First-principles data

compound	space group	theory	remark	result
BaAgTeF	P4/nmm	GW (G₀W₀@r2SCAN)	-	calculated smallest direct gap 2.82 eV; Z factor at the valence band edge 0.79; quasi-particle pole strength at the conduction band bottom 0.81; bandgap calculated with spin–orbit coupling (SOC) 2.61 eV; calculated lowest direct bandgap including spin-orbit interaction 2.61 eV
Li4NbNiO6	C2, #5	DFT-HSE06	-	calculated smallest direct gap 2.47 eV
Fe2Ga2S5	P63/mmc	DFT-HSE06	-	calculated smallest direct gap 1.32 eV
GeK2NpTe4	P2/m, #10	DFT-HSE06	-	calculated smallest direct gap 0.99 eV
BiDyS4Tl2	P2/m, #10	r2SCAN+rVV10	4f levels left out	calculated smallest direct gap 1.49 eV
Br8CoMg3	R-3m, #166	DFT-HSE06	-	calculated smallest direct gap 3.77 eV
C10H16N2O3S4	C2/c, #15	DFT-HSE06	-	calculated smallest direct gap 3.79 eV; bandgap calculated with spin–orbit coupling (SOC) 3.79 eV
Na3MoO3N	Pmn21	GW (G₀W₀@r2SCAN)	-	calculated smallest direct gap 6.30 eV; Z factor at the valence band edge 0.77; quasi-particle pole strength at the conduction band bottom 0.85; bandgap calculated with spin–orbit coupling (SOC) 6.13 eV; calculated lowest direct bandgap including spin-orbit interaction 6.30 eV
Co3Cr3O16Sb2	P1, #1	r2SCAN+U	-	calculated smallest direct gap 0.71 eV; bandgap calculated with spin–orbit coupling (SOC) 0.61 eV
CaAg2CuF6	P21/c	DFT-HSE06	-	calculated smallest direct gap 4.09 eV
Co2Fe3O24P6Sn	P1, #1	DFT-HSE06	-	calculated smallest direct gap 1.04 eV
Ga(OH)3	R-3	DFT-HSE06	-	calculated smallest direct gap 6.22 eV; bandgap calculated with spin–orbit coupling (SOC) 6.14 eV
perovskite strontium plutonate	-	DFT-r2SCAN	-	calculated smallest direct gap 0.73 eV; bandgap calculated with spin–orbit coupling (SOC) 0.81 eV
GePb4S5	I4, #79	DFT-HSE06	-	calculated smallest direct gap 0.98 eV; bandgap calculated with spin–orbit coupling (SOC) 0.57 eV; calculated lowest direct bandgap including spin-orbit interaction 0.57 eV
BiBr6InMg	P-31c, #163	DFT-HSE06	-	calculated smallest direct gap 3.12 eV; bandgap calculated with spin–orbit coupling (SOC) 2.10 eV; calculated lowest direct bandgap including spin-orbit interaction 2.15 eV
Se2TbTl	R-3m, #166	DFT-HSE06	4f levels left out	calculated smallest direct gap 2.52 eV; bandgap calculated with spin–orbit coupling (SOC) 1.68 eV; calculated lowest direct bandgap including spin-orbit interaction 2.35 eV
CsF5RbZn	Pmmm, #47	DFT-HSE06	-	calculated smallest direct gap 1.66 eV
GdO9Ta3	P21/m, #11	DFT-HSE06	-	calculated smallest direct gap 5.06 eV; bandgap calculated with spin–orbit coupling (SOC) 4.84 eV
CuZn(SeO3)2	P21/c	DFT-HSE06	-	calculated smallest direct gap 3.43 eV
KLiThBr6	P-31c	r2SCAN+rVV10	-	calculated smallest direct gap 4.54 eV; bandgap calculated with spin–orbit coupling (SOC) 4.34 eV
CrRbS3V	P21/m, #11	DFT-HSE06	-	calculated smallest direct gap 0.87 eV
In2SiSeS2	C2/m	DFT-HSE06	-	calculated smallest direct gap 1.39 eV; bandgap calculated with spin–orbit coupling (SOC) 1.36 eV
In6Br5Cl	Immm	DFT-HSE06	-	calculated smallest direct gap 1.43 eV; bandgap calculated with spin–orbit coupling (SOC) 1.33 eV
Ag2CaF8	P4/mcc, #124	DFT-HSE06	-	calculated smallest direct gap 3.52 eV; bandgap calculated with spin–orbit coupling (SOC) 3.41 eV
EuFr2I6Na	Fm-3m, #225	DFT-HSE06	-	calculated smallest direct gap 0.61 eV
BBa2HN2	Pnma, #62	DFT-HSE06	-	calculated smallest direct gap 3.42 eV; bandgap calculated with spin–orbit coupling (SOC) 3.42 eV
NbRhSn	F-43m, #216	DFT-HSE06	-	calculated smallest direct gap 1.55 eV; bandgap calculated with spin–orbit coupling (SOC) 1.28 eV; calculated lowest direct bandgap including spin-orbit interaction 1.45 eV
Cl2Mg3O6Te2	C2/m, #12	DFT-HSE06	-	calculated smallest direct gap 4.82 eV; bandgap calculated with spin–orbit coupling (SOC) 4.79 eV; calculated lowest direct bandgap including spin-orbit interaction 4.81 eV
LiCa2LaSe4	P2/m	r2SCAN+rVV10	-	calculated smallest direct gap 1.72 eV
LiO2Ta	P63/mmc, #194	GW (G₀W₀@r2SCAN)	-	calculated smallest direct gap 2.84 eV; Z factor at the valence band edge 0.78; quasi-particle pole strength at the conduction band bottom 0.78; bandgap calculated with spin–orbit coupling (SOC) 2.62 eV; calculated lowest direct bandgap including spin-orbit interaction 2.62 eV
Mg2H3F	Cmcm	DFT-HSE06	-	calculated smallest direct gap 5.69 eV; bandgap calculated with spin–orbit coupling (SOC) 5.36 eV
AlAuS2	Cc, #9	DFT-HSE06	-	calculated smallest direct gap 3.00 eV; bandgap calculated with spin–orbit coupling (SOC) 1.93 eV; calculated lowest direct bandgap including spin-orbit interaction 2.77 eV